DFT results

We ran ωB97X-D3(BJ) on the gas-phase reaction SiH2I2 + CH3SH → SiHI2SCH3 + H2 and found that its H-H distance (new bond in the second product) is 0.76 Å and its H-H Mayer bond order (new bond in the second product) is 1.00.